Simulation summary

PBE+D3(BJ) run on In2TeSe (space group Cm) finished: unit cell dimension a = 17.22 Å, lattice constant b = 4.195 Å, c = 13.03 Å, D_calc = 5.600 g/cm3, average nearest-neighbor distance ⟨dNN⟩ = 2.727 Å, β (conventional cell) = 124.5 degrees
DFT (PBE) run on LiNbO3-type LiO3Ta, Hf-on-Ta substitution (Hf(Ta)), 1 of 8 replaced finished: unit cell dimension a = 5.206 Å, c = 14.00 Å, average of the 6 shortest interatomic distances from the doping site = 2.076 Å, relative change in volume per atom = 1.040 %
DFT (PBE) run on Hf3TiSe8, sheet finished: unit cell dimension a = 7.445 Å, z_max − z_min of the atomic positions = 3.189 Å
DFT (r2SCAN) run on A15 Nb3Al (space group Pm-3n), Mg substituting for Al, 25% Mg finished: unit cell dimension a = 5.204 Å, average of the 12 shortest interatomic distances from the doping site = 2.965 Å, relative change in volume per atom = 1.389 %
rVV10 run on Pt3S4Se2 (space group P-3m1), Bi substituting for Pt (next to 3 S and 3 Se), 16.7% Bi finished: unit cell dimension a = 3.714 Å, c = 15.71 Å, average of the 6 shortest interatomic distances from the doping site = 2.858 Å, relative change in volume per atom = 3.960 %
DFT (r2SCAN) run on TaSiC2 (space group P3m1), As substituting for C (site 1 of 6), 1 in 24 finished: unit cell dimension a = 3.246 Å, c = 16.46 Å, average of the 4 shortest interatomic distances from the doping site = 2.238 Å, relative change in volume per atom = 2.617 %
DFT (PBE) run on PdTe2 (space group P-3m1) finished: unit cell dimension a = 4.089 Å, c = 5.204 Å, D_calc = 7.970 g/cm3, average nearest-neighbor distance ⟨dNN⟩ = 2.729 Å, minimum atomic pair distance r_min = 2.729 Å; vs observed: a = 4.037, c = 5.126 Å (Cd(OH)2 type, 293 K, X-ray powder diffraction), density = 8.33 g/cm³ (Cd(OH)2 (C6) type, single crystal, pycnometry)
DFT (PBE) run on Cd2STe2Zn (space group Cm) finished: unit cell dimension a = 14.54 Å, lattice constant b = 4.414 Å, c = 6.240 Å, D_calc = 5.278 g/cm3, average nearest-neighbor distance ⟨dNN⟩ = 2.547 Å, β (conventional cell) = 114.9 degrees